Calculated properties

DFT (r2SCAN) gives Ti2Ni2Pt in P4/mbm a g(E<sub>F</sub>) of 0.56 per eV per atom.
DFT (r2SCAN) predicts that Ga<sub>7</sub>Al<sub>3</sub> in P-1 has a g(E<sub>F</sub>) of 0.31 per eV per atom.
r²SCAN+rVV10 predicts that Ta4CTe8 in Pbam has a g(E<sub>F</sub>) of 0.33 per eV per atom.
DFT (r2SCAN) predicts that Ti6RhZn in Pm-3 has a g(E<sub>F</sub>) of 0.82 per eV per atom.
DFT (r2SCAN) gives Ba<sub>3</sub>Rh<sub>6</sub>PtB<sub>2</sub> in R-3m a g(E<sub>F</sub>) of 0.47 per eV per atom.
DFT (r2SCAN) predicts that La<sub>2</sub>Cu<sub>2</sub>Ge<sub>3</sub> in Cmcm has a g(E<sub>F</sub>) of 0.20 per eV per atom.
DFT (r2SCAN) predicts that La<sub>2</sub>Ni<sub>3</sub>Si<sub>2</sub> in P2<sub>1</sub>/c has a g(E<sub>F</sub>) of 0.55 per eV per atom.
DFT (r2SCAN) gives Zr3Ni2CuAl3 in P-62m a g(E<sub>F</sub>) of 0.46 per eV per atom.
DFT (r2SCAN) predicts that BaNi2In9 in P6/mmm has a g(E<sub>F</sub>) of 0.41 per eV per atom.
DFT (r2SCAN) gives NbPt<sub>6</sub>Zn in P4/mmm a g(E<sub>F</sub>) of 0.50 per eV per atom.
DFT (r2SCAN) gives HfMoSb4 in Cm a g(E<sub>F</sub>) of 0.070 per eV per atom.
DFT (r2SCAN) gives NiZr<sub>6</sub>N<sub>4</sub> in Cmcm a g(E<sub>F</sub>) of 0.45 per eV per atom.